WMo<sub>3</sub>S<sub>2</sub>Te<sub>6</sub> in Imm2, orthorhombic; r²SCAN+rVV10 (remark: doubtful: two programs disagree under rev-vdW-DF2); harmonic mean of the directional hole effective masses: 0.748 mₑ
RbAsS3 in Immm; r²SCAN (remark: doubtful); harmonic mean of the directional hole effective masses: 1.095 mₑ